compound & system & theory & remark & indium-115 quadrupolar coupling C_Q [MHz] \\
\hline
amorphous InGaZnO₄ (a-InGaZnO₄) & In atom (bonded to 5 O; 3.70 Å from the defect) at an O vacancy (charge +2; the missing O was bonded to 1 In and 2 Zn; nearest metals In at 2.2 Å, Zn at 2.4 Å, Zn at 2.5 Å, Ga at 2.7 Å and Ga at 2.8 Å) & HSE06 on r2SCAN geometries & such values missed their lab check, which had only other elements; a learned potential made the glass & 211 \\